Calculated properties

Q: What does r²SCAN+rVV10 give for tricarbonyl(trimethylenemethane)ruthenium adsorbed on a full inhibitor layer of aniline (bound by aniline → aniline*; 1.3 per nm²) on bare Ir(111) (1.59 nm² cell)?
A: The closest C···Ir contact, C of the molecule to Ir of the surface is 2.15 angstrom, the z-position of the precursor Ru relative to the top heavy atom of the undisturbed layer is 2.4 angstrom and the q_Bader of the adsorbed molecule is -0.47 e.